Calculated properties

crystal  symmetry  case  theory  remark  result
β-gallia  -  Be_Ga, 4-coordinate Ga site, mean Ga–O bond length 1.84 Å, spin-only moments 2 μB (charge +1) and 1 μB (charge 0)  DD-r2SCAN  the same atoms are lower as another defect  ΔQ (+1/0) 2.80 amu^½ Å; largest atom displacement on changing charge state, +1/0 0.23 Å
amorphous indium-gallium oxide (3:1 In:Ga)  -  O atom (bonded to 4 In; 3.90 Å from the defect) at an O vacancy (charge +2; the missing O was bonded to 4 In; nearest metals In at 2.5 Å, In at 2.6 Å, In at 2.7 Å, In at 2.8 Å and Ga at 2.9 Å)  DFT (r2SCAN)  not checked against measurements; a learned potential made the glass; without the cell's charged background, about 0.2 eV higher per unit of positive charge; with the core hole its sign may differ  O 1s XPS binding energy shift (initial-state approximation) referenced to the mean of all O sites in the defect-free film 0.20 eV; initial-state oxygen 1s core-electron binding energy minus that of the same atom without the defect -0.07 eV
second transition state in the aqueous cleavage of the Si-C bond of SiF3-CH2NH2 (a cluster model of a low-k film, as made or after a plasma) by HF  -  3 further explicit waters, etchant at 1 mol/L, associative path; at this point: Si-F forms and 3 H transfers  B3LYP-D4/C-PCM  -  length of the Si–C bond to the leaving group 1.931 Å; magnitude of the imaginary frequency ν‡ 180 cm^-1; r(Si–F, forming) 2.229 Å; angle θ between the incipient bond and the bond to the leaving group (LG) 80 deg
homogeneous gas-phase protolytic reaction between MoCl₂F₃ and HF producing MoClF₄ and HCl  -  -  PW6B95-D3(BJ)//ωB97X-D3(BJ)  the same calculation in ωB97M-V missed its lab check on activation energies  doublet TS enthalpy relative to isolated reactants (T = 298 K) 0.1 kJ mol⁻¹
Al₂O₃/In₀.₅Ga₀.₅As(110)  -  Al atom (bonded to 1 F at 1.79 Å, 3 O at 1.83 to 1.90 Å and 1 As at 2.51 Å; bonded to the added F; 1.6 Å into the amorphous Al2O3 from the interface) at an As dangling bond (backed by two Ga and one In) with added F (charge -2; 0.7 Å into the amorphous Al2O3 from the interface) in a stack  hybrid DFT (HSE06)  one small model of the interface; the alloy is an ordered stand-in; the passivant doesn't stay bonded at the defect; the defect has rebonded away from its first site  ground-state intrinsic atomic orbital (IAO) charge on the aluminum atom 1.20 e
Hf-doped MgZnO₂ (Pmc2₁) with 3.12% of the Mg sites replaced by Hf (6.6×10²⁰ cm⁻³)  -  ordered alloy phase, periodic dopants in the neutral charge state, undoped r2SCAN lattice vectors, spin-orbit effects omitted  TASK on r2SCAN geometries  not checked against measurements  electron Fermi energy (E_F − E_c) from the unperturbed host band structure at the same carrier concentration 1.021 eV; rigid-band density of states at the Fermi level of the undoped host at the same electron concentration 2.3e+21 per eV per cm³
Si(111), with one H on each top Si atom  -  etch step (*Si)3Si(OCH3) + HCl(g) → (*Si)2SiCl(OCH3) + *SiH (HCl breaking the Si-Si back bond), 1.15 nm² cell  HSE06-D3(BJ)//r2SCAN+rVV10 with a CCSD(T) cluster correction  not checked against measurements  E_ads = E(surface + reactant) − E(surface) − E(reactant) -0.29 eV; product energy minus the sum of the isolated reactant energies -0.06 eV
protolysis SnCl₂ + (CH₃)₂NNH₂ → Sn(CH₃N(CH₃)NH)Cl + HCl (gas phase)  -  -  collision-limit rate theory on ωB97M-V//ωB97X-D3(BJ)  this method missed its lab check on rates; no saddle was found, and the real rate may be far lower  log₁₀ of the upper-bound fraction of reactive collisions at 100 °C (infinite-pressure limit) -11.3; log₁₀ of the upper-bound fraction of reactive collisions at 200 °C (infinite-pressure limit) -9.3; log₁₀ of the upper-bound fraction of reactive collisions at 300 °C (infinite-pressure limit) -8.0; log₁₀ of the upper-bound fraction of reactive collisions at 400 °C (infinite-pressure limit) -7.0
surface-hydroxylated m-ZrO₂(1̄11) (4.5 OH_br/nm²)  -  surface O atom (bonded to H and Zr, and to Si of the adsorbate; 0.2 Å above the adsorbate-free surface's top heavy atom) beside intact adsorbed SiH2Cl2, areal coverage of 0.75 per square nanometer  PBEsol ΔSCF on r2SCAN+rVV10 geometries  its lab check passed, but had no case like this; at best metastable, as a reacted form is lower; a bond of the surface opens  O 1s BE (vs. E_vac of the adsorbate-free surface, one-point calibration to experiment) 536.95 eV; O 1s BE shift from the substrate signal 2.12 eV
P-4m2 InAlP₂ doped with 1.4×10²¹ cm⁻³ C (12.5% of the In sites)  -  ordered alloy host, neutral dopants in a periodic supercell, lattice fixed at undoped r2SCAN values, C_s site, without spin-orbit coupling  LAK on r2SCAN geometries  not checked against measurements; another form is close in energy, and other methods may prefer it  energy of the conduction-band valley at fractional position 0.21 along the Γ→Z line relative to the conduction-band minimum, undoped host 0.137 eV; change on doping in the energy of the conduction valley at 0.21 of the way from Γ to Z relative to the band edge -0.011 eV; energy of the conduction valley at R relative to the band edge in the undoped host 0.324 eV
vapor-phase conversion of Hf(CH₃O)₄ and NH₂ into Hf(CH₃O)₃(HCHO) and NH₃ by an abstraction mechanism  -  -  ωB97X-D3(BJ)  -  298 K reaction entropy at 1 bar 35.2 J/(mol K); zero-point energy difference (products minus reactants) 1.5 kJ mol⁻¹
thermal ALD of Mo5Si3 on Si-terminated Mo5Si3(110) from MoH2Cp2, then SiH2Cl2  -  doses: 10 Pa for 2 s then 100 Pa for 10 s, with 5 s purges  a mean-field microkinetic model on RPBE//rev-vdW-DF2 (worse than guessing on published processes)  this model missed its lab check; the model has no sink for the precursor's carbon, so any that stays limits growth; some by-products' volatility is assumed; no growth of Mo5Si3, with solid C favoured; that may be false, as this functional puts deposition too far uphill  net Mo GPC at 400 °C 0.00 atoms/nm²; net Si GPC at 400 °C 0.00 atoms/nm²
substitutional Si on an Hf site near the amorphous HfO₂/amorphous InGaZnO₄ interface  -  2.6 Å into the a-HfO₂ from interface 1  TASK  one site in one model; includes a wider rearrangement of the stack; involves a charge at which the stack's own anions bond to each other; the same calculation in HSE06 missed its lab check  E_t − E_v (+2/0), a-InGaZnO₄ 0.83 eV
wurtzite ZnO with 25% Cd on the cation sublattice  -  (0001)-oriented film at +3% epitaxial strain, biaxial, one Zn₃₆Cd₁₂O₄₈ special quasirandom structure, uniform switching through the hexagonal layered (h-BN-type) phase  r2SCAN+rVV10  not checked against measurements  polarization reversal barrier 97.9 meV per formula unit; energy of the switched state relative to the initial state, with the dopant sites unchanged 0.7 meV per formula unit; P_sp (half the switching charge along c) 64.3 μC/cm²
amorphous In-Zn oxide (In:Zn = 2:1)  -  O atom (neighbours In at 2.02 Å (which has 5 O), In at 2.11 Å (6 O), In at 2.12 Å (6 O); 2.58 Å from the defect) at interstitial H (charge -1; as H on metal; nearest metals In at 1.8 Å, In at 2.1 Å, In at 2.4 Å, Zn at 3.0 Å and Zn at 3.1 Å)  DFT (r2SCAN)  not checked against measurements; a learned potential made the glass; usually not the lowest form at this charge; without the cell's charged background, about 0.2 eV higher per unit of positive charge; with the core hole its sign may differ  O 1s XPS binding energy shift (initial-state approximation) referenced to the mean of all O sites in the defect-free film -1.06 eV; initial-state oxygen 1s core-electron binding energy minus that of the same atom without the defect -1.04 eV
amorphous mixed oxide of indium, gallium and zinc in the atomic proportions 5:1:6  -  O atom (bonded to 2 In and 1 Zn at 1.94 to 2.18 Å), sample 5, generated by quenching, no defect introduced  r2SCAN with semicore states  such values missed their lab check; a learned potential made the glass  ¹⁷O NMR quadrupolar coupling parameter C_Q 3.07 MHz
wurtzite AlN with O on 6.25% of the anion sites and compensating vacancies on 2.08% of the cation sites  -  (0001) film at -2% biaxial strain, Al47N45O3 cell, lowest unconstrained path found for polarization reversal in 48 formula units  DFT-LDA  not checked against measurements  polarization reversal barrier 93.5 meV per formula unit
net reaction Mo(CH₂CHCHCH₂)₃(g) + 3H₂(g) = Mo(s) + 6C₂H₄(g)  -  -  ωB97M(2) with measured sublimation enthalpies  the same calculation in ωB97M-V missed its lab check  enthalpy change of the reaction at 298 K -0.09 eV
gold (Au)  Fm3̄m  fluorine diffusing interstitially, in 1 bar HF + 1 bar H₂, dilute limit assumed, compound phases excluded  r2SCAN + harmonic transition-state theory  not checked against measurements  log₁₀[Φ/(atoms m⁻¹ s⁻¹)] at 100 °C -21.5; log₁₀[Φ/(atoms m⁻¹ s⁻¹)] at 400 °C -3.8; log₁₀[Φ/(atoms m⁻¹ s⁻¹)] at 800 °C 4.4
aluminium nitride (AlN)  -  Ca_Al-Ti_Al complex, charge +1, spin 1/2, about C1 symmetry, nucleus: N with 3 Al at 1.90 to 1.94 Å and 1 Ca at 2.21 Å, with the most spin  hybrid DFT (HSE06)  -  ¹⁴N isotropic hyperfine coupling constant 24.0 MHz; ¹⁴N dipolar HFCC A_dip (A∥ = A_iso + 2A_dip) 35.7 MHz; C_Q(¹⁴N) 5.05 MHz; asymmetry of the EFG tensor 0.02; spin-up minus spin-down electron count in the atom's Voronoi cell 0.750 electrons; integrated s spin density inside the atomic PAW sphere 0.018 electrons
Rh(C₂H₄)₂* on Al/Rh-terminated RhAl(110) precovered with 11.9 Al*/nm²  -  in-plane cell area 1.01 nm²  RPBE//rev-vdW-DF2  the same calculation in rev-vdW-DF2 missed its lab check on clean surfaces  E_form (ref. Rh(s), CH₄(g), H₂(g)) 3.19 eV; change in adsorption energy relative to the clean surface (positive = weaker binding) -1.13 eV
zinc-blende InP  F-43m  Be on In's site next to Mg on In's site, charge 0, Cs symmetry, local vibrational mode: the 3rd highest of 11 found about its light atoms  DFT (r2SCAN)  the defect has a further local mode, which wasn't calculated; further local modes may be missing  fraction of the mode's kinetic energy localized on the defect's Mg atom 0.51; kinetic energy fraction of the mode localized on the larger contributor of the 2 P neighbors at 2.47 Å from the defect Mg 0.23; squared amplitude of the normalised mass-weighted eigenvector on a P atom 2.47 Å from the defect Mg, smaller of 2 such values 0.22; displacement angle θ relative to ⟨110⟩ (defect Mg) 1 deg
zinc(II) oxide (ZnO)  -  N_O-S_O complex, charge +2, spin 1/2, about C1 symmetry, nucleus: O with 4 Zn at 1.96 to 1.99 Å, 3.05 Å from the atom with the most spin  r2SCAN on HSE06 geometries  -  C_Q(¹⁷O) -0.49 MHz; spin-up minus spin-down electron count in the atom's Voronoi cell 0.031 electrons
an extra Ga atom in amorphous SiOₓ with x = 1.75  -  Fermi level at mid-gap  r2SCAN+rVV10 on r2SCAN geometries  not checked against measurements; the glass is a bond-switching model  preferred charge state 1 e
O vacancy with added N near the interface of HfO2/SiO2 on Si0.75Ge0.25(001) strained to Si  -  in amorphous SiO₂ on top of Si₀.₇₅Ge₀.₂₅(001), 0.1 Å away from their boundary, interface 1  hybrid DFT (HSE06)  one site in one model  net spin magnetic moment in charge state +1 0.00 μB; nearest-neighbour distance of the N atom (N–Si), q = +1 1.669 Å; q_IAO(N), charge state +1 -1.04 e
AlH3(N(CH3)3) adsorbed on Al-terminated RuAl(100) precovered with 3.1 (Cp) per nm²  -  1.61 nm² cell  r2SCAN+rVV10//rev-vdW-DF2  the same calculation in rev-vdW-DF2 missed its lab check on clean surfaces; the clean surface's cell may differ in width  change in adsorption energy relative to the clean surface (positive = weaker binding) 0.95 eV
reaction Si2H6* → 2 SiH3* on Ni/Si-terminated NiSi(111) precovered with 0.6 iPr-dad per nm²  -  1.54 nm² cell, iPr-dad: 1,4-diisopropyl-1,4-diazabutadiene  r2SCAN+rVV10//rev-vdW-DF2  not checked against measurements; an adsorbed state may be short-lived  energy of reaction with all species adsorbed separately -1.52 eV
Sn-alloyed Al(111), with a top-layer Sn fraction of 0.25  -  -  r2SCAN+rVV10  the added element's arrangement is assumed  WF 4.3 eV
bare monoclinic HfO2(-111)  -  one impact of a neutral 5 eV Cl atom, incident along the normal, on a line that passes 0.80 Å from O 1.2 Å below the top and 1.59 Å from Hf 1.2 Å below the top, slab at 0 K, at the moment of the greatest force on the projectile  PBEsol on r2SCAN geometries  not checked against measurements; one trajectory, not a mean  E_pot − E_pot(slab at rest, projectile at ∞) 2.32 eV
ZnO (space group P63mc) with 2.08% Ge occupancy of the Zn sites (8.8×10²⁰ Ge atoms per cm³)  -  periodic dopant array, charge state q = 0, cell fixed to the undoped r2SCAN lattice, local symmetry 3m  DFT (r2SCAN)  the same calculation in HSE06 missed its lab check  Δm*_opt/m*_opt due to SOC (rigid-band undoped host, same electron count) 0.0 %
HF-induced Ti–O bond scission in Ti(OH)₃-OSi(OH)₃ (a cluster representing titanium silicate) in water  -  microsolvated by 3 extra waters, 1 mol/L etchant, metal binds the entering ligand first  PBE0-D3(BJ)/SMD//B3LYP-D4  this method missed its lab check; includes the metal's uptake of water; the metal may hold too few waters; forms with a further bridge, which can be much lower, were left out  Gibbs free energy change from the separated reactants to the product complex at 25 °C 1.0 kJ mol⁻¹
gas-phase dissociation SiMe3(StBu) → SiMe3 + StBu  -  -  CCSD(T)//ωB97X-D3(BJ)  not checked against measurements  bond dissociation energy at 0 K 3.87 eV